DFT results

* orthorhombic CrPt (No. 51), under biaxial strain of -3% in the (001) plane: GGA-PBEsol density of states within about 0.4 eV of the Fermi level 0.782 states/eV per atom, largest spin moment on one atom 1.104 μB, energy relative to the unstrained cell 41.55 meV/atom, mean in-plane stress, positive in tension -17.73 GPa [experiment: unstrained CrPt (CuAu (L1_0) type, P4/mmm): ordered moment 2.24 μB (for Cr, 298 K, neutron diffraction)]
* tetragonal Ba₅Hf₄O₁₃ (No. 139): GGA-PBEsol mean electron mass 0.48 electron masses